Calculated properties

monoclinic HgAsP (space group C2, no. 5), -3.6% [010] uniaxial strain | HSEsol | density of electronic states g(E) within roughly 0.2 eV on either side of the Fermi level 0.164 states/eV per atom
tetragonal ZrTa2Fe3 (space group P4/mmm, no. 123) | GGA-PBEsol | density of electronic states g(E) within roughly 0.2 eV on either side of the Fermi level 0.759 states/eV per atom | degree of spin polarisation around EF 60.80 % | arithmetic mean of the Voigt and Reuss shear moduli 64.96 GPa | VRH Young's modulus 176.4 GPa | C11 325.9 GPa | C12 155.2 GPa
tetragonal dizirconium silicide (space group P4/nmm, no. 129) | GGA-PBEsol | density of electronic states g(E) within roughly 0.2 eV on either side of the Fermi level 0.594 states/eV per atom | arithmetic mean of the Voigt and Reuss shear moduli 67.41 GPa | VRH Young's modulus 172.3 GPa | C11 175.7 GPa | C12 120.6 GPa | C13 70.82 GPa
Ir3Co (space group I4/mmm) | LDA | density of electronic states g(E) within roughly 0.2 eV on either side of the Fermi level 1.229 states/eV per atom | average vF 4.229 10⁵ m/s | largest atomic spin magnetic moment 0.000 μB
rhombohedral AuCuSO (space group R3m, no. 160), in the unit cell of LaCuSO | LDA+U | density of electronic states g(E) within roughly 0.2 eV on either side of the Fermi level 0.628 states/eV per atom | average vF 2.788 10⁵ m/s
SrZn3Ga (space group I4mm), +1.5% biaxial strain in the (110) plane | HSE06 | density of electronic states g(E) within roughly 0.2 eV on either side of the Fermi level 0.356 states/eV per atom
rhombohedral Ti3Ag3Ir2 (space group R-3m, no. 166) | GGA-PBEsol | density of electronic states g(E) within roughly 0.2 eV on either side of the Fermi level 0.966 states/eV per atom
Au2MnGeSe4 (space group I-42m) | r²SCAN | density of electronic states g(E) within roughly 0.2 eV on either side of the Fermi level 0.054 states/eV per atom | degree of spin polarisation around EF 56.26 % | largest atomic spin magnetic moment 4.430 μB
rhombohedral Pd4B (space group R-3m, no. 166) | HSE06 | density of electronic states g(E) within roughly 0.2 eV on either side of the Fermi level 0.322 states/eV per atom
B2 cobalt monosilicide | HSE12s | density of electronic states g(E) within roughly 0.2 eV on either side of the Fermi level 0.119 states/eV per atom | degree of spin polarisation around EF 37.42 % | largest atomic spin magnetic moment 1.122 μB
orthorhombic Ta4Au (space group Fmmm, no. 69) | optB88-vdW | density of electronic states g(E) within roughly 0.2 eV on either side of the Fermi level 0.968 states/eV per atom
cubic HgGeH6 (space group Fm-3m, no. 225) | WC | density of electronic states g(E) within roughly 0.2 eV on either side of the Fermi level 0.125 states/eV per atom
YMnFeGe2 (space group I-4m2) | HISS | density of electronic states g(E) within roughly 0.2 eV on either side of the Fermi level 0.327 states/eV per atom | degree of spin polarisation around EF -22.69 % | largest atomic spin magnetic moment 3.774 μB
A15 Nb3Pt (space group Pm-3n, no. 223), (110) in-plane biaxial strain of -3% | HSE12s | density of electronic states g(E) within roughly 0.2 eV on either side of the Fermi level 0.969 states/eV per atom | E(ε) − E(0) 36.80 meV atom⁻¹ | direction-averaged in-plane stress σip (positive for tension) -11.89 GPa
beta-MoB (space group Cmcm), +1% biaxial strain in the (100) plane | TASK | density of electronic states g(E) within roughly 0.2 eV on either side of the Fermi level 0.414 states/eV per atom | average vF 6.183 10⁵ m/s
trigonal Ca6Pt2Au (space group P-31m, no. 162), in the unit cell of Sr6Pt2Au | PBEsol+SOC | density of electronic states g(E) within roughly 0.2 eV on either side of the Fermi level 0.609 states/eV per atom
Sr2NiTaO6 (space group Fm-3m) | WC | density of electronic states g(E) within roughly 0.2 eV on either side of the Fermi level 0.150 states/eV per atom | degree of spin polarisation around EF 99.32 % | largest atomic spin magnetic moment 0.828 μB
MoW2S4Se2 (space group P-3m1) | r²SCAN+rVV10 | density of electronic states g(E) within roughly 0.2 eV on either side of the Fermi level 0.400 states/eV per atom
tetragonal RbCuCoTe2 (space group I-4m2, no. 119) | MS-PBEl | density of electronic states g(E) within roughly 0.2 eV on either side of the Fermi level 0.345 states/eV per atom | degree of spin polarisation around EF -11.13 % | largest atomic spin magnetic moment 2.253 μB
hexagonal Ti2AlN (space group P6_3/mmc, no. 194) | GGA-PBEsol | density of electronic states g(E) within roughly 0.2 eV on either side of the Fermi level 0.463 states/eV per atom
rhombohedral ZnAl2C (space group R-3m, no. 166) | HSE06 | density of electronic states g(E) within roughly 0.2 eV on either side of the Fermi level 0.158 states/eV per atom | average vF 6.792 10⁵ m/s
tetragonal TiNb4 (space group I4/m, no. 87), at 6 GPa | WC | density of electronic states g(E) within roughly 0.2 eV on either side of the Fermi level 1.554 states/eV per atom
Zr2AlC MAX phase (space group P63/mmc) | GGA-PBEsol | density of electronic states g(E) within roughly 0.2 eV on either side of the Fermi level 0.345 states/eV per atom | arithmetic mean of the Voigt and Reuss shear moduli 96.76 GPa | VRH Young's modulus 233.2 GPa | C11 274.3 GPa | C12 67.69 GPa | C13 67.51 GPa
hexagonal Y3PdIn5 (space group P-62m, no. 189), +1.5% [1-100] uniaxial strain, lateral dimensions fixed | HSE06 | density of electronic states g(E) within roughly 0.2 eV on either side of the Fermi level 0.253 states/eV per atom | E(ε) − E(0) 2.140 meV atom⁻¹ | σ_uniaxial (tensile > 0) 1.867 GPa
rhombohedral V3Cr3Sb2 (space group R32, no. 155), in the unit cell of V3Mo3Sb2 | GGA-PBEsol | density of electronic states g(E) within roughly 0.2 eV on either side of the Fermi level 0.833 states/eV per atom | degree of spin polarisation around EF 4.19 % | largest atomic spin magnetic moment 0.696 μB
orthorhombic Mg2AlSi2 (space group Immm, no. 71), -1.6% [010] uniaxial strain | r²SCAN+D3(BJ) | density of electronic states g(E) within roughly 0.2 eV on either side of the Fermi level 0.316 states/eV per atom | E(ε) − E(0) 3.055 meV atom⁻¹ | σ_uniaxial (tensile > 0) -3.503 GPa
rhombohedral ordered In0.75Al0.25P (space group R-3m, no. 166), +3% [0001] uniaxial strain | LDA (remark: doubtful) | density of electronic states g(E) within roughly 0.2 eV on either side of the Fermi level 0.513 states/eV per atom
orthorhombic Zr2TaVGe2 (space group Immm, no. 71) | r²SCAN+SOC | density of electronic states g(E) within roughly 0.2 eV on either side of the Fermi level 0.464 states/eV per atom
A15 niobium-germanium, under biaxial strain of -1.5% in the (111) plane, other dimensions fixed | HSE06 (remark: doubtful: the cells may differ in a second way, such as a distortion that only some of them made, so their differences needn't come from the stated change) | density of electronic states g(E) within roughly 0.2 eV on either side of the Fermi level 0.965 states/eV per atom
tetragonal CsRbRhCl4Br2 (space group I-4m2, no. 119) | GGA-PBEsol | density of electronic states g(E) within roughly 0.2 eV on either side of the Fermi level 0.877 states/eV per atom | degree of spin polarisation around EF -63.78 % | arithmetic mean of the Voigt and Reuss shear moduli 6.03 GPa | VRH Young's modulus 15.69 GPa | C11 23.20 GPa | C12 7.40 GPa
trigonal Ga2Al2NSb3 (space group P3m1, no. 156), in the unit cell of Ga2Al2NAs3 | GGA-PBEsol | density of electronic states g(E) within roughly 0.2 eV on either side of the Fermi level 0.173 states/eV per atom
Ta3Mo4 (space group R3m) | vdW-DF3-opt1 | density of electronic states g(E) within roughly 0.2 eV on either side of the Fermi level 0.526 states/eV per atom